We ran MVS on a (100) film of Pt2AgZn2 (about 7 Å thick (on the ordered crystal's own axes), with Rh for the outermost Pt) and found that its electron work function is 4.3 eV.